Relaxed structures from a DFT study of Cl substituting for Si at the coincidence interface of tetragonal MoSi2(110) with N-terminated WC-type TaN(0001)

They can include metastable forms and reference structures, such as a clean host or a free molecule. Learned potentials proposed many of the starting structures, and made any amorphous part.

A periodic cell (ClMo26N36Si51Ta27), relaxed in r2SCAN with the first 30 atoms held:
141
Lattice="9.0347 0 0 4.4959 7.8367 0 0.5034 -0.3891 24.8409" pbc="T T T"
Ta 1.524 0.861 20.766
Ta 4.496 0.863 20.803
Ta 2.999 3.505 20.783
Ta 9.02 3.482 20.843
Ta 4.472 6.081 20.781
Ta 7.511 6.122 20.767
Ta 10.539 6.083 20.791
Ta 7.519 0.87 20.866
Ta 6.007 3.479 20.857
N 9.16 1.657 22.003
N 10.509 4.342 21.984
N 4.483 4.357 21.986
N 7.504 4.51 22
N 12.018 6.946 21.991
N 2.969 1.717 22.114
N 5.902 1.678 22.077
N 5.995 6.963 22.062
N 8.972 6.95 22.118
Mo 2.975 -0.02 23.654
Si 9.589 1.343 23.716
Si 7.448 5.036 23.714
Si 5.285 6.551 23.707
Si 5.327 1.342 23.775
Si 2.987 2.552 23.764
Si 9.707 6.548 23.767
Mo 9.79 3.927 23.936
Mo 7.496 -0.088 23.971
Mo 5.165 3.935 23.969
Si 11.974 5.192 24.121
Si 7.537 2.621 24.21
Si 3.583 0.997 1.238
Si 5.884 7.564 1.179
Si 8.142 0.982 1.298
Mo 5.846 2.308 1.337
Mo 10.39 2.319 1.257
Si 3.614 3.621 1.3
Si 10.357 4.92 1.346
Si 5.835 4.96 1.297
Mo 8.117 6.244 1.257
Mo 12.647 6.247 1.342
Si 10.37 7.557 1.301
Si 8.153 3.643 1.402
Mo 2.495 0.353 3.527
Si 9.291 1.663 3.549
Si 2.474 2.951 3.538
Si 7.01 5.596 3.543
Si 9.237 6.88 3.536
Mo 7.012 0.362 3.558
Si 4.75 1.66 3.569
Si 6.988 2.957 3.572
Mo 4.748 4.267 3.559
Mo 9.265 4.275 3.562
Si 11.541 5.592 3.558
Si 4.733 6.882 3.554
Si 3.616 0.992 5.812
Si 8.147 0.995 5.816
Mo 5.895 2.294 5.806
Mo 10.412 2.307 5.807
Si 3.63 3.616 5.812
Si 8.163 3.62 5.815
Si 5.87 4.915 5.817
Si 10.403 4.916 5.83
Mo 8.143 6.231 5.794
Mo 12.653 6.238 5.803
Si 5.883 7.539 5.796
Si 10.412 7.54 5.81
Si 7.035 2.959 8.043
Mo 4.786 4.3 7.991
Si 9.289 6.846 8.034
Mo 2.51 0.332 8.06
Mo 7.054 0.322 8.093
Si 9.309 1.649 8.096
Si 4.749 1.706 8.051
Si 2.511 2.973 8.14
Mo 9.288 4.257 8.058
Si 11.574 5.528 8.118
Si 7.025 5.558 8.055
Si 4.769 6.876 8.075
Si 3.681 0.728 10.153
Mo 5.909 2.298 10.16
Si 8.18 3.577 10.284
Si 10.525 4.747 10.337
Si 5.886 4.828 10.272
Mo 8.175 6.134 10.272
Mo 12.697 6.262 10.29
Si 10.334 7.575 10.279
Si 8.157 1.106 10.395
Mo 10.403 2.254 10.351
Si 5.969 7.439 10.449
Cl 3.761 2.58 11.35
Si 6.502 1.088 12.241
Si 4.4 5.056 12.254
Mo 10.779 6.293 12.289
Mo 8.797 -0.042 12.592
Si 8.075 5.718 12.639
Si 10.428 2.629 12.884
N 10.48 4.261 13.729
N 9.025 6.852 13.746
N 5.991 1.697 13.792
N 9.088 1.797 13.804
N 2.756 1.861 13.828
N 4.482 4.389 13.808
N 7.547 4.48 13.773
N 11.96 6.926 13.931
N 5.939 6.99 13.859
Ta 4.44 0.889 14.988
Ta 6.008 3.484 14.998
Ta 1.464 0.837 15.098
Ta 7.531 0.916 15.09
Ta 3.006 3.505 15.071
Ta 8.944 3.54 15.078
Ta 4.491 6.113 15.1
Ta 7.462 6.147 15.112
Ta 10.489 6.05 15.111
N 2.994 1.747 16.52
N 5.989 1.741 16.488
N 4.51 4.358 16.512
N 7.488 4.368 16.52
N 10.497 4.352 16.523
N 9.001 6.987 16.51
N 8.999 1.747 16.559
N 5.97 6.966 16.573
N 12.008 6.984 16.56
Ta 1.486 0.878 17.945
Ta 4.499 0.879 17.92
Ta 2.991 3.484 17.928
Ta 5.997 3.484 17.928
Ta 9.002 3.484 17.949
Ta 4.481 6.096 17.946
Ta 7.494 6.101 17.945
Ta 10.506 6.105 17.947
Ta 7.504 0.878 17.958
N 3.003 1.756 19.336
N 4.498 4.35 19.328
N 10.514 4.353 19.334
N 5.984 6.964 19.334
N 9.016 6.974 19.341
N 12.012 6.971 19.342
N 5.999 1.744 19.37
N 9.021 1.746 19.36
N 7.502 4.357 19.352

A periodic cell (ClMo26N36Si51Ta27), relaxed in r2SCAN with the first 30 atoms held:
141
Lattice="9.0347 0 0 4.4959 7.8367 0 0.5034 -0.3891 24.8409" pbc="T T T"
Ta 1.524 0.861 20.766
Ta 4.496 0.863 20.803
Ta 2.999 3.505 20.783
Ta 9.02 3.482 20.843
Ta 4.472 6.081 20.781
Ta 7.511 6.122 20.767
Ta 10.539 6.083 20.791
Ta 7.519 0.87 20.866
Ta 6.007 3.479 20.857
N 9.16 1.657 22.003
N 10.509 4.342 21.984
N 4.483 4.357 21.986
N 7.504 4.51 22
N 12.018 6.946 21.991
N 2.969 1.717 22.114
N 5.902 1.678 22.077
N 5.995 6.963 22.062
N 8.972 6.95 22.118
Mo 2.975 -0.02 23.654
Si 9.589 1.343 23.716
Si 7.448 5.036 23.714
Si 5.285 6.551 23.707
Si 5.327 1.342 23.775
Si 2.987 2.552 23.764
Si 9.707 6.548 23.767
Mo 9.79 3.927 23.936
Mo 7.496 -0.088 23.971
Mo 5.165 3.935 23.969
Si 11.974 5.192 24.121
Si 7.537 2.621 24.21
Si 3.558 1.003 1.243
Si 5.861 7.569 1.184
Si 8.117 0.986 1.303
Mo 5.823 2.315 1.339
Mo 10.365 2.325 1.263
Si 3.592 3.627 1.303
Si 10.334 4.926 1.348
Si 5.811 4.965 1.303
Mo 8.093 6.249 1.262
Mo 12.623 6.252 1.35
Si 10.347 7.563 1.303
Si 8.127 3.649 1.407
Mo 2.45 0.363 3.537
Si 2.427 2.962 3.544
Si 9.189 6.889 3.541
Mo 6.963 0.372 3.567
Si 4.705 1.67 3.574
Si 9.243 1.671 3.551
Si 6.939 2.964 3.583
Mo 4.702 4.275 3.569
Mo 9.22 4.285 3.57
Si 6.965 5.605 3.552
Si 11.496 5.603 3.566
Si 4.689 6.894 3.567
Si 3.549 1.004 5.826
Si 8.078 1.008 5.831
Mo 5.824 2.319 5.834
Mo 10.343 2.31 5.806
Si 3.572 3.637 5.814
Si 8.091 3.632 5.818
Si 5.808 4.931 5.832
Mo 8.068 6.25 5.808
Mo 12.598 6.249 5.813
Si 5.822 7.556 5.824
Si 10.339 7.551 5.811
Si 10.329 4.93 5.851
Mo 9.247 4.303 8.011
Mo 2.419 0.356 8.095
Mo 6.947 0.35 8.095
Si 4.676 1.683 8.108
Si 9.183 1.698 8.106
Si 2.387 2.949 8.064
Si 6.933 2.981 8.082
Mo 4.668 4.297 8.08
Si 6.993 5.562 8.089
Si 11.47 5.59 8.092
Si 4.678 6.894 8.103
Si 9.188 6.878 8.07
Si 5.816 5.075 10.234
Si 8.029 0.946 10.313
Mo 10.268 2.301 10.346
Mo 5.754 2.38 10.27
Si 3.455 3.523 10.271
Si 10.385 4.87 10.298
Mo 8.074 6.21 10.337
Mo 12.583 6.19 10.306
Si 10.144 7.674 10.295
Si 3.485 1.005 10.367
Si 5.843 7.531 10.434
Cl 8.046 3.517 11.065
Si 4.611 4.398 12.071
Si 6.389 1.086 12.266
Mo 10.714 6.353 12.288
Mo 8.739 0.051 12.534
Si 7.593 6.101 12.782
Si 10.628 2.628 12.852
N 9.165 1.8 13.729
N 10.546 4.267 13.706
N 6.144 6.918 13.747
N 6.027 1.711 13.837
N 2.898 1.836 13.775
N 4.549 4.365 13.782
N 7.539 4.566 13.821
N 9.011 6.906 13.795
N 12.017 6.926 13.881
Ta 4.486 0.896 15.013
Ta 6.062 3.494 15.011
Ta 8.994 3.543 15.023
Ta 4.548 6.092 15.044
Ta 1.539 0.836 15.057
Ta 7.594 0.908 15.071
Ta 3.048 3.508 15.066
Ta 10.529 6.054 15.089
Ta 7.543 6.128 15.225
N 3.022 1.749 16.509
N 6.034 1.741 16.501
N 9.043 1.744 16.533
N 4.546 4.365 16.495
N 7.532 4.354 16.544
N 10.532 4.353 16.51
N 9.058 6.994 16.544
N 12.047 6.979 16.533
N 6 6.97 16.554
Ta 1.51 0.878 17.929
Ta 4.529 0.881 17.93
Ta 7.534 0.876 17.948
Ta 3.015 3.486 17.921
Ta 6.026 3.481 17.934
Ta 9.033 3.48 17.936
Ta 4.506 6.098 17.927
Ta 10.538 6.104 17.942
Ta 7.522 6.101 17.973
N 3.015 1.756 19.335
N 4.512 4.352 19.326
N 10.53 4.352 19.329
N 5.992 6.967 19.332
N 9.037 6.974 19.349
N 12.03 6.97 19.336
N 6.018 1.743 19.372
N 9.039 1.746 19.352
N 7.522 4.35 19.358

A periodic cell (ClMo26N36Si51Ta27), relaxed in r2SCAN with the first 30 atoms held:
141
Lattice="9.0347 0 0 4.4959 7.8367 0 0.5034 -0.3891 24.8409" pbc="T T T"
Ta 1.524 0.861 20.766
Ta 4.496 0.863 20.803
Ta 2.999 3.505 20.783
Ta 9.02 3.482 20.843
Ta 4.472 6.081 20.781
Ta 7.511 6.122 20.767
Ta 10.539 6.083 20.791
Ta 7.519 0.87 20.866
Ta 6.007 3.479 20.857
N 9.16 1.657 22.003
N 10.509 4.342 21.984
N 4.483 4.357 21.986
N 7.504 4.51 22
N 12.018 6.946 21.991
N 2.969 1.717 22.114
N 5.902 1.678 22.077
N 5.995 6.963 22.062
N 8.972 6.95 22.118
Mo 2.975 -0.02 23.654
Si 9.589 1.343 23.716
Si 7.448 5.036 23.714
Si 5.285 6.551 23.707
Si 5.327 1.342 23.775
Si 2.987 2.552 23.764
Si 9.707 6.548 23.767
Mo 9.79 3.927 23.936
Mo 7.496 -0.088 23.971
Mo 5.165 3.935 23.969
Si 11.974 5.192 24.121
Si 7.537 2.621 24.21
Si 3.581 1.014 1.234
Si 5.882 7.58 1.175
Si 8.139 0.997 1.295
Mo 5.844 2.325 1.337
Mo 10.388 2.336 1.258
Si 3.613 3.638 1.3
Si 10.355 4.937 1.345
Si 5.834 4.976 1.294
Mo 8.115 6.262 1.257
Mo 12.645 6.264 1.341
Si 10.369 7.574 1.301
Si 8.151 3.662 1.398
Mo 2.492 0.386 3.526
Si 9.284 1.693 3.542
Si 2.469 2.983 3.533
Si 7.008 5.628 3.541
Si 9.232 6.911 3.531
Mo 7.008 0.393 3.559
Si 4.749 1.693 3.565
Si 6.987 2.99 3.565
Mo 4.745 4.3 3.559
Mo 9.262 4.307 3.558
Si 11.538 5.626 3.559
Si 4.728 6.915 3.551
Si 3.61 1.034 5.795
Si 8.142 1.04 5.822
Mo 5.893 2.359 5.801
Mo 10.394 2.359 5.794
Si 3.633 3.673 5.8
Si 8.158 3.666 5.816
Si 5.87 4.967 5.813
Si 10.391 4.962 5.823
Mo 8.14 6.262 5.792
Mo 12.653 6.277 5.816
Si 5.871 7.58 5.792
Si 10.408 7.584 5.807
Mo 2.548 0.416 7.968
Si 4.798 1.736 7.986
Si 2.471 3.006 8.037
Si 9.272 6.914 8.039
Mo 7.032 0.391 8.092
Si 9.304 1.653 8.117
Si 7.037 3.016 8.059
Mo 4.754 4.336 8.072
Mo 9.282 4.318 8.076
Si 11.547 5.633 8.113
Si 7.013 5.681 8.075
Si 4.761 6.932 8.133
Si 3.69 1.121 10.061
Mo 5.872 2.421 10.211
Si 6.031 4.936 10.245
Si 5.776 -0.155 10.273
Mo 10.434 2.327 10.285
Si 3.585 3.578 10.263
Si 8.195 3.634 10.292
Mo 8.149 6.277 10.295
Si 10.444 4.858 10.364
Mo 12.662 6.186 10.355
Si 8.137 1.098 10.455
Cl 1.937 0.086 11.414
Si 4.617 4.628 12.108
Si 6.39 1.14 12.241
Mo 10.662 6.396 12.295
Si 8.218 5.579 12.638
Mo 8.75 -0.177 12.677
Si 10.544 2.657 12.854
N 9.135 1.756 13.747
N 5.997 1.695 13.824
N 2.814 1.831 13.797
N 10.492 4.23 13.752
N 4.508 4.34 13.794
N 7.562 4.432 13.766
N 8.998 6.83 13.768
N 5.849 6.944 13.902
N 11.918 6.902 13.929
Ta 4.438 0.861 14.999
Ta 6.017 3.459 15.014
Ta 1.469 0.821 15.087
Ta 7.529 0.893 15.095
Ta 3.015 3.475 15.072
Ta 8.963 3.489 15.071
Ta 10.482 6.023 15.12
Ta 4.469 6.054 15.118
Ta 7.439 6.118 15.099
N 2.994 1.728 16.518
N 5.99 1.721 16.497
N 9.007 1.726 16.548
N 4.51 4.327 16.519
N 7.495 4.347 16.517
N 10.501 4.327 16.53
N 8.993 6.963 16.512
N 5.966 6.944 16.575
N 12.003 6.963 16.565
Ta 1.487 0.861 17.941
Ta 4.499 0.862 17.923
Ta 2.991 3.467 17.93
Ta 6 3.467 17.933
Ta 9.004 3.469 17.946
Ta 7.492 6.086 17.942
Ta 10.503 6.089 17.95
Ta 7.505 0.862 17.958
Ta 4.479 6.08 17.951
N 3.003 1.746 19.336
N 4.498 4.34 19.331
N 10.513 4.343 19.335
N 5.983 6.955 19.334
N 9.014 6.964 19.341
N 12.012 6.962 19.343
N 6 1.735 19.371
N 9.021 1.737 19.359
N 7.503 4.349 19.353

A periodic cell (ClMo26N36Si51Ta27), relaxed in r2SCAN with the first 30 atoms held:
141
Lattice="9.0347 0 0 4.4959 7.8367 0 0.5034 -0.3891 24.8409" pbc="T T T"
Ta 1.524 0.861 20.766
Ta 4.496 0.863 20.803
Ta 2.999 3.505 20.783
Ta 9.02 3.482 20.843
Ta 4.472 6.081 20.781
Ta 7.511 6.122 20.767
Ta 10.539 6.083 20.791
Ta 7.519 0.87 20.866
Ta 6.007 3.479 20.857
N 9.16 1.657 22.003
N 10.509 4.342 21.984
N 4.483 4.357 21.986
N 7.504 4.51 22
N 12.018 6.946 21.991
N 2.969 1.717 22.114
N 5.902 1.678 22.077
N 5.995 6.963 22.062
N 8.972 6.95 22.118
Mo 2.975 -0.02 23.654
Si 9.589 1.343 23.716
Si 7.448 5.036 23.714
Si 5.285 6.551 23.707
Si 5.327 1.342 23.775
Si 2.987 2.552 23.764
Si 9.707 6.548 23.767
Mo 9.79 3.927 23.936
Mo 7.496 -0.088 23.971
Mo 5.165 3.935 23.969
Si 11.974 5.192 24.121
Si 7.537 2.621 24.21
Si 3.565 0.993 1.239
Si 5.867 7.56 1.178
Si 8.124 0.977 1.299
Mo 5.829 2.305 1.332
Mo 10.372 2.315 1.254
Si 3.597 3.617 1.296
Si 10.341 4.917 1.345
Si 5.819 4.957 1.299
Mo 8.1 6.24 1.254
Mo 12.63 6.243 1.343
Si 10.353 7.553 1.298
Si 8.135 3.639 1.402
Mo 2.463 0.345 3.526
Si 9.255 1.654 3.544
Si 2.441 2.944 3.535
Si 6.979 5.588 3.541
Si 9.203 6.873 3.536
Mo 6.978 0.354 3.555
Si 4.718 1.653 3.563
Si 6.955 2.949 3.573
Mo 4.715 4.259 3.554
Mo 9.233 4.269 3.557
Si 11.51 5.586 3.556
Si 4.702 6.877 3.558
Si 3.566 0.977 5.799
Si 8.092 0.98 5.815
Mo 5.848 2.282 5.803
Mo 10.352 2.295 5.791
Si 3.588 3.609 5.811
Si 8.11 3.606 5.823
Si 5.829 4.907 5.799
Si 10.351 4.907 5.811
Mo 8.09 6.21 5.8
Mo 12.604 6.229 5.799
Si 5.834 7.524 5.818
Si 10.36 7.526 5.817
Mo 2.452 0.324 8.048
Si 6.933 2.979 8.048
Mo 4.659 4.243 7.972
Mo 6.99 0.308 8.1
Si 4.699 1.635 8.052
Si 9.243 1.61 8.075
Si 2.445 2.922 8.054
Mo 9.239 4.242 8.065
Si 11.485 5.549 8.081
Si 6.937 5.557 8.083
Si 4.723 6.817 8.116
Si 9.201 6.843 8.062
Mo 5.842 2.303 10.166
Si 8.28 3.43 10.172
Si 3.635 3.546 10.227
Si 3.553 0.959 10.334
Mo 10.408 2.236 10.313
Mo 8.091 6.174 10.291
Mo 12.591 6.187 10.299
Si 10.196 7.604 10.264
Si 8.1 1.024 10.443
Si 10.42 4.765 10.383
Si 5.909 7.467 10.386
Cl 6.393 4.414 11.254
Si 6.373 1.087 12.235
Si 4.3 4.975 12.231
Mo 10.738 6.347 12.302
Mo 8.797 -0.061 12.605
Si 8.12 5.863 12.706
Si 10.586 2.609 12.831
N 10.543 4.254 13.721
N 6.027 1.729 13.807
N 9.159 1.801 13.759
N 2.861 1.856 13.801
N 4.512 4.39 13.801
N 7.625 4.538 13.801
N 9.067 6.917 13.806
N 5.969 7.011 13.845
N 11.979 6.936 13.93
Ta 4.483 0.915 15.009
Ta 6.052 3.514 15.002
Ta 8.997 3.548 15.05
Ta 1.508 0.856 15.084
Ta 7.574 0.937 15.078
Ta 3.043 3.511 15.075
Ta 4.529 6.12 15.095
Ta 10.533 6.063 15.127
Ta 7.495 6.166 15.144
N 3.021 1.759 16.522
N 6.022 1.754 16.489
N 9.028 1.756 16.55
N 4.537 4.369 16.511
N 7.524 4.378 16.522
N 10.527 4.357 16.523
N 9.031 6.998 16.529
N 5.99 6.981 16.571
N 12.036 6.994 16.558
Ta 1.504 0.886 17.941
Ta 4.52 0.888 17.927
Ta 3.011 3.49 17.929
Ta 6.019 3.492 17.929
Ta 9.023 3.491 17.943
Ta 4.499 6.104 17.945
Ta 7.524 0.886 17.954
Ta 7.514 6.109 17.954
Ta 10.526 6.112 17.952
N 3.013 1.76 19.337
N 4.51 4.354 19.329
N 10.525 4.356 19.334
N 5.993 6.969 19.334
N 9.028 6.978 19.346
N 12.024 6.977 19.342
N 6.012 1.75 19.372
N 9.033 1.751 19.357
N 7.515 4.36 19.353

A periodic cell (ClMo26N36Si51Ta27), relaxed in r2SCAN with the first 30 atoms held:
141
Lattice="9.0347 0 0 4.4959 7.8367 0 0.5034 -0.3891 24.8409" pbc="T T T"
Ta 1.524 0.861 20.766
Ta 4.496 0.863 20.803
Ta 2.999 3.505 20.783
Ta 9.02 3.482 20.843
Ta 4.472 6.081 20.781
Ta 7.511 6.122 20.767
Ta 10.539 6.083 20.791
Ta 7.519 0.87 20.866
Ta 6.007 3.479 20.857
N 9.16 1.657 22.003
N 10.509 4.342 21.984
N 4.483 4.357 21.986
N 7.504 4.51 22
N 12.018 6.946 21.991
N 2.969 1.717 22.114
N 5.902 1.678 22.077
N 5.995 6.963 22.062
N 8.972 6.95 22.118
Mo 2.975 -0.02 23.654
Si 9.589 1.343 23.716
Si 7.448 5.036 23.714
Si 5.285 6.551 23.707
Si 5.327 1.342 23.775
Si 2.987 2.552 23.764
Si 9.707 6.548 23.767
Mo 9.79 3.927 23.936
Mo 7.496 -0.088 23.971
Mo 5.165 3.935 23.969
Si 11.974 5.192 24.121
Si 7.537 2.621 24.21
Si 3.577 1 1.228
Si 5.879 7.567 1.17
Si 8.135 0.983 1.29
Mo 5.84 2.311 1.333
Mo 10.384 2.321 1.253
Si 3.609 3.623 1.29
Si 10.351 4.923 1.339
Si 5.83 4.963 1.288
Mo 8.112 6.247 1.253
Mo 12.642 6.25 1.338
Si 10.365 7.561 1.292
Si 8.148 3.646 1.394
Mo 2.486 0.358 3.523
Si 9.276 1.665 3.528
Si 2.46 2.955 3.52
Mo 4.737 4.272 3.547
Si 7.003 5.603 3.526
Si 11.531 5.6 3.546
Si 4.724 6.89 3.543
Si 9.228 6.887 3.516
Mo 7.001 0.367 3.551
Si 4.74 1.665 3.555
Si 6.977 2.96 3.561
Mo 9.255 4.28 3.554
Si 3.598 0.994 5.793
Si 8.126 0.998 5.803
Mo 5.872 2.311 5.799
Mo 10.385 2.311 5.785
Si 3.618 3.628 5.772
Si 8.148 3.625 5.805
Si 5.856 4.924 5.769
Si 10.384 4.926 5.809
Mo 8.132 6.236 5.781
Mo 12.641 6.238 5.793
Si 5.867 7.547 5.801
Si 10.396 7.547 5.798
Si 4.744 1.65 8.04
Si 2.443 2.925 7.989
Si 7.015 2.957 8.033
Mo 4.742 4.28 7.998
Si 7.051 5.599 7.967
Mo 2.49 0.343 8.059
Mo 7.023 0.344 8.071
Si 9.273 1.641 8.092
Mo 9.275 4.266 8.063
Si 11.527 5.586 8.091
Si 4.736 6.893 8.093
Si 9.263 6.874 8.05
Si 3.519 3.553 10.068
Si 5.977 5.015 10.054
Mo 5.844 2.385 10.159
Mo 12.685 6.185 10.242
Si 3.57 1.008 10.348
Mo 10.39 2.285 10.319
Si 8.157 3.628 10.294
Mo 8.152 6.209 10.272
Si 10.243 7.67 10.257
Si 8.092 1.127 10.38
Si 10.461 4.816 10.424
Si 5.933 7.47 10.513
Cl 5.06 4.074 11.852
Si 6.429 1.115 12.237
Mo 10.74 6.418 12.291
Mo 8.753 -0.015 12.507
Si 8.062 5.759 12.65
Si 10.536 2.644 12.834
N 5.989 1.734 13.801
N 9.125 1.818 13.77
N 2.8 1.869 13.818
N 10.503 4.238 13.751
N 7.554 4.492 13.78
N 9.02 6.867 13.768
N 11.97 6.943 13.898
N 5.888 7.013 13.865
N 4.429 4.398 14.07
Ta 4.455 0.889 15.006
Ta 1.486 0.826 15.062
Ta 7.537 0.916 15.079
Ta 3.033 3.508 15.081
Ta 6.006 3.498 15.052
Ta 8.949 3.546 15.051
Ta 4.501 6.086 15.086
Ta 7.462 6.149 15.125
Ta 10.498 6.057 15.11
N 3.011 1.735 16.537
N 6.006 1.739 16.5
N 9.008 1.746 16.541
N 7.505 4.367 16.531
N 10.499 4.36 16.528
N 9.01 6.986 16.519
N 4.532 4.346 16.615
N 5.984 6.966 16.578
N 12.01 6.984 16.552
Ta 1.494 0.877 17.938
Ta 4.507 0.875 17.927
Ta 2.997 3.482 17.945
Ta 9.01 3.485 17.944
Ta 7.502 6.102 17.95
Ta 10.511 6.104 17.946
Ta 7.512 0.876 17.954
Ta 6.007 3.482 17.954
Ta 4.486 6.096 17.956
N 3.005 1.754 19.34
N 4.5 4.351 19.344
N 10.515 4.352 19.337
N 5.986 6.966 19.336
N 9.02 6.972 19.345
N 12.014 6.972 19.344
N 6.006 1.74 19.377
N 9.026 1.746 19.358
N 7.512 4.357 19.358

A periodic cell (ClMo26N36Si51Ta27), relaxed in r2SCAN with the first 30 atoms held:
141
Lattice="9.0347 0 0 4.4959 7.8367 0 0.5034 -0.3891 24.8409" pbc="T T T"
Ta 1.524 0.861 20.766
Ta 4.496 0.863 20.803
Ta 2.999 3.505 20.783
Ta 9.02 3.482 20.843
Ta 4.472 6.081 20.781
Ta 7.511 6.122 20.767
Ta 10.539 6.083 20.791
Ta 7.519 0.87 20.866
Ta 6.007 3.479 20.857
N 9.16 1.657 22.003
N 10.509 4.342 21.984
N 4.483 4.357 21.986
N 7.504 4.51 22
N 12.018 6.946 21.991
N 2.969 1.717 22.114
N 5.902 1.678 22.077
N 5.995 6.963 22.062
N 8.972 6.95 22.118
Mo 2.975 -0.02 23.654
Si 9.589 1.343 23.716
Si 7.448 5.036 23.714
Si 5.285 6.551 23.707
Si 5.327 1.342 23.775
Si 2.987 2.552 23.764
Si 9.707 6.548 23.767
Mo 9.79 3.927 23.936
Mo 7.496 -0.088 23.971
Mo 5.165 3.935 23.969
Si 11.974 5.192 24.121
Si 7.537 2.621 24.21
Si 3.575 0.994 1.225
Si 5.877 7.561 1.168
Si 8.133 0.978 1.29
Mo 5.838 2.306 1.33
Mo 10.383 2.316 1.251
Si 3.608 3.618 1.29
Si 10.35 4.917 1.339
Si 5.829 4.958 1.289
Mo 8.11 6.241 1.254
Mo 12.64 6.245 1.338
Si 10.363 7.555 1.292
Si 8.147 3.641 1.393
Mo 2.48 0.35 3.519
Mo 6.996 0.357 3.549
Si 9.272 1.655 3.523
Si 2.46 2.947 3.516
Mo 4.735 4.263 3.547
Si 6.999 5.592 3.526
Si 11.528 5.59 3.546
Si 4.718 6.879 3.545
Si 9.223 6.875 3.521
Si 4.738 1.655 3.551
Si 6.974 2.951 3.559
Mo 9.253 4.269 3.553
Si 3.597 0.978 5.773
Si 8.117 0.985 5.795
Mo 5.87 2.298 5.793
Mo 10.382 2.297 5.778
Si 3.617 3.618 5.782
Si 8.137 3.611 5.803
Si 5.853 4.911 5.78
Si 10.38 4.913 5.805
Mo 8.125 6.218 5.781
Mo 12.635 6.224 5.796
Si 5.861 7.528 5.786
Si 10.392 7.531 5.805
Mo 2.491 0.315 8.014
Si 4.753 1.667 8.013
Si 2.441 2.919 7.985
Mo 4.735 4.277 8.025
Mo 9.26 4.253 8.037
Si 7.014 5.566 8.024
Si 9.259 6.854 8.034
Mo 7.013 0.329 8.084
Si 9.256 1.619 8.051
Si 7 2.948 8.053
Si 11.517 5.563 8.12
Si 4.718 6.859 8.088
Si 3.554 3.55 10.103
Si 3.649 0.906 10.188
Mo 10.369 2.243 10.168
Mo 5.828 2.371 10.199
Mo 8.156 6.189 10.248
Si 8.173 3.581 10.281
Si 5.982 4.917 10.265
Mo 12.659 6.143 10.338
Si 5.871 7.436 10.324
Si 10.298 7.602 10.295
Si 10.371 4.726 10.431
Si 8.131 1.074 10.487
Cl 2.768 1.635 12.065
Si 4.531 4.472 12.058
Si 6.368 1.146 12.26
Mo 10.749 6.279 12.336
Si 8.102 5.753 12.634
Mo 8.839 0.061 12.765
N 9.002 1.754 13.831
N 4.525 4.355 13.77
N 7.578 4.507 13.751
N 10.529 4.52 13.824
N 9.035 6.908 13.801
N 5.939 7.038 13.832
N 5.991 1.713 13.852
N 12.003 6.943 13.923
N 3.011 1.788 14.081
Ta 2.967 3.54 15.02
Ta 6.043 3.514 15.005
Ta 9.036 3.52 14.982
Ta 1.486 0.889 15.097
Ta 4.495 0.865 15.085
Ta 7.516 0.899 15.128
Ta 4.528 6.097 15.08
Ta 10.499 6.115 15.14
Ta 7.465 6.155 15.113
N 6.01 1.765 16.528
N 4.514 4.358 16.487
N 7.513 4.369 16.503
N 10.508 4.365 16.524
N 2.998 1.745 16.598
N 9.012 1.743 16.561
N 5.972 6.981 16.562
N 8.998 6.978 16.558
N 12.034 6.989 16.583
Ta 2.996 3.488 17.926
Ta 6.011 3.492 17.928
Ta 9.014 3.491 17.928
Ta 4.491 6.099 17.941
Ta 7.501 6.102 17.945
Ta 1.495 0.885 17.952
Ta 4.505 0.886 17.957
Ta 7.517 0.886 17.974
Ta 10.515 6.107 17.962
N 3.007 1.763 19.348
N 4.501 4.352 19.328
N 7.513 4.358 19.349
N 10.519 4.351 19.332
N 5.987 6.967 19.335
N 12.021 6.973 19.348
N 6.008 1.753 19.383
N 9.028 1.754 19.362
N 9.019 6.972 19.353
